DFT results

compound, space group, case, functional, result, expt.
Ca3Co2O5, Pmn21, -, r²SCAN+U, density 4.06 g/cm³; energy above competing phases 23 meV/atom, -
ZrGa2NiN4, P-3m1, -, r²SCAN, largest atomic moment 1.31 μB; magnetisation 0.02 T; size of the spin polarisation at Fermi level 25 %, -
Ca3Sb2As4, C2/m, -, r²SCAN+rVV10, volume 26 Å³/atom, -
Co2BiYSe5, P21/m, -, r²SCAN+rVV10, largest atomic moment 2.28 μB; magnetisation 0.00 T; lead of parallel spins over the best other order -140 meV per magnetic atom, -
Fe3Bi5O12, P1, -, r²SCAN+rVV10, formation energy -1.4 eV/atom, -
Co2Ni, P-3m1, -, r²SCAN+rVV10, "lowest optical vibration at Γ 126 cm⁻¹; highest vibration at Γ, without the longitudinal shift 272 cm⁻¹", -
VMn2I6, Pnnm, -, r²SCAN+U+rVV10, density 5.17 g/cm³; energy above competing phases 68 meV/atom, -
Sc3ZrO, Cm, (010) surface, r²SCAN, surface energy 1.5 J/m2, -
cobalt orthosilicate (Co2SiO4), Fddd, -, r²SCAN, largest atomic moment 2.52 μB; magnetisation 0.00 T; lead of parallel spins over the best other order -12 meV per magnetic atom, "Co2SiO4 (Pnma): ordered moment = 3.87 μB (single crystal, for Co, Co1 site (4a), neutron diffraction)"
Hg2OS, R3m, -, r²SCAN+rVV10, magnetic moment 0.0 μB/atom, -
GaB, P-1, -, "the learned potential PET-MAD, at its own relaxed structure and not DFT's", "volume in a learned potential, at its own relaxed structure 13.60 Å³ per atom; formation energy in a learned potential, at its own relaxed structures 0.228 eV per atom; energy above rivals in a learned potential, at its own relaxed structures 228 meV per atom", -
Zn3CoTe5, Pmn21, -, r²SCAN+rVV10, density 6.35 g/cm³; energy above competing phases 51 meV/atom; cohesive energy 2.88 eV/atom, -